Computed values

r²SCAN+rVV10 predicts that the (001) surface of Ca3Ge2Li4N6 (C2/m) has a surface energy of 1.12 J m⁻².

r²SCAN gives the (210) surface of Co2GeHf (Fm-3m) a surface energy of 2.32 J m⁻².

r²SCAN predicts that the (001) surface of Ge6In14PdS28 (P-1) has a surface energy of 0.25 J m⁻².

r²SCAN predicts that the (110) surface of K2S5Sn2 (C2/c) has a surface energy of 0.19 J m⁻².